compound & symmetry & functional & bulk modulus [GPa] \\
\hline
C11 I2 La8 N22 & Imm2, #44 & r2SCAN+rVV10 & 83 \\